Simulation summary

Task: estimate the r2SCAN result for the (10-11) surface plane of hexagonal CuIn (P6/mmm) (In-terminated, with CuIn beneath and, on the other side, terminated by 2 Cu, with In beneath).
Answer: averaged surface energy E_surf 0.96 J m-2 and azimuthally averaged mean surface stress (tensile > 0) 1.0 N/m

Task: estimate the r2SCAN result for the (111) surface plane of orthorhombic Sr4Ti4O11 (Amm2) (terminated by a half-occupied layer of Ti, with O beneath and, on the other side, terminated by a half-occupied layer of Ti, with Sr2O5, 2 Ti and Sr2O5 beneath).
Answer: averaged surface energy E_surf 1.20 J m-2 and azimuthally averaged mean surface stress (tensile > 0) -0.9 N/m

Q: What does r2SCAN give for the (10-11) surface plane of rhombohedral Ti2AlN (R3m) (Al-terminated, with Ti beneath and, on the other side, N-terminated, with Ti beneath)?
A: The averaged surface energy E_surf is 2.44 J m-2 and the azimuthally averaged mean surface stress (tensile > 0) is 0.4 N/m.

Q: What does r2SCAN give for the (0001) surface plane of hexagonal Y5Pt3 (P6_3/mcm) (terminated by 2 Y, with Y3Pt3 beneath and, on the other side, Y3Pt3-terminated, with 2 Y beneath)?
A: The averaged surface energy E_surf is 0.96 J m-2 and the azimuthally averaged mean surface stress (tensile > 0) is 1.2 N/m.

Q: What does r2SCAN give for the (100) surface plane of tetragonal FeGa3 (iron trigallide) (P4_2/mnm) (terminated by 2 Ga, with FeGa2 beneath and, on the other side, FeGa2-terminated, with FeGa2 beneath)?
A: The averaged surface energy E_surf is 1.64 J m-2 and the azimuthally averaged mean surface stress (tensile > 0) is 1.7 N/m.

Task: estimate the r2SCAN result for the (101) surface plane of tetragonal Li2LaTa2O7 (I4/mmm) (Li-terminated, with O beneath and, on the other side, O-terminated, with La beneath).
Answer: averaged surface energy E_surf 1.10 J m-2 and azimuthally averaged mean surface stress (tensile > 0) 0.5 N/m

Q: What does r2SCAN give for the (001) surface plane of monoclinic Cu2ZnSiTe2Se2 (C2) (terminated by a half-occupied layer of Zn, with Te beneath)?
A: The averaged surface energy E_surf is 0.42 J m-2 and the azimuthally averaged mean surface stress (tensile > 0) is 0.2 N/m.

Q: What does r2SCAN give for the (100) surface plane of tetragonal Cu6TaNbS8 (P-4m2) (terminated by a half-occupied layer of Cu2S2, with CuTaS2, Cu2S2 and CuNbS2 beneath and, on the other side, terminated by a half-occupied layer of Cu2S2, with CuNbS2, Cu2S2 and CuTaS2 beneath)?
A: The averaged surface energy E_surf is 0.65 J m-2, the bulk CBM minus lowest unoccupied surface-state energy is 0.23 eV and the azimuthally averaged mean surface stress (tensile > 0) is 0.1 N/m.